Crystal	System	Theory	Remark	Shortest bond from adsorbate Al to surface Si [Å]
AlCl3 on bare NiSi(010), Miller indices referred to the Pnma cell with b as the short axis	molecular adsorption, coverage 0.89 nm⁻²	vdW-DF2	the thin slab distorts; the surface is metastable, as it has a lower form	2.48